Compound; Symmetry; Case; Method; Remark; Result
BaZn2AlSn; I4mm, No. 107; -; vdW-DF-cx; -; density of states within about 0.2 eV of the Fermi level 0.347 states/eV per atom
MgY2Au; P4/mmm; -; PBEsol; -; "density of states within about 0.2 eV of the Fermi level 0.847 states/eV per atom; mean Fermi velocity 3.317 10⁵ m/s; shear modulus (Hill average) 28.43 GPa; Young's modulus (Hill average) 73.53 GPa; elastic constant C11 96.70 GPa; elastic constant C12 57.89 GPa"
Pb2Hg2SeTe3; R-3m; -; PBEsol; doubtful; density of states within about 0.2 eV of the Fermi level 0.258 states/eV per atom
Pt2NiCuAl2; R3m, No. 160; +4.5% shear deformation between [1-100] and [11-20]; PBEsol; -; "density of states within about 0.2 eV of the Fermi level 0.518 states/eV per atom; energy relative to the unstrained cell 0.180 meV/atom; shear stress 0.102 GPa"
ordered Ba0.5Ca0.5Mg; P4/mmm, No. 123; with the lattice vectors of BaSrMg2; HSE06; -; "density of states within about 0.2 eV of the Fermi level 0.948 states/eV per atom; mean Fermi velocity 3.624 10⁵ m/s"
Ti2CSb; P63/mmc, No. 194; -; LDA; -; density of states within about 0.2 eV of the Fermi level 0.675 states/eV per atom
ZrNbMo4; P-3m1, No. 164; with the lattice vectors of WNbMo4; HSEsol; -; density of states within about 0.2 eV of the Fermi level 0.531 states/eV per atom
ordered Mg0.5Zn0.5Pt; P4/mmm, No. 123; -; LDA; -; density of states within about 0.2 eV of the Fermi level 0.231 states/eV per atom